formula & case & theory & remark & segregation energy from a substitutional site in bulk NiAl (negative if bound) [eV] \\
\hline
Al-site Zn at the [1$\bar{1}$0] symmetric tilt Σ3 (112) grain boundary in CsCl-type NiAl & substitutional at an Al site 1.3 Å from the GB plane, one solute per 0.80 nm² & DFT-r2SCAN & not checked against measurements & -0.19 \\